According to PBE, ZrSnHf2O8 (Cmmm, no. 65) (2 + 2 superlattice) has a mean distance from Zr to its 6 nearest neighbours of 2.116 Å.

According to PBE+D3(BJ), ordered Zr0.5Ti0.5Cl4 (P-1, no. 2) (2 + 2 superlattice) has a mean distance from Zr to its 6 nearest neighbours of 2.492 Å.

According to r2SCAN+D3(BJ), Zr2S2SeTe (Cm, no. 8) has a mean distance from Zr to its 6 nearest neighbours of 2.680 Å.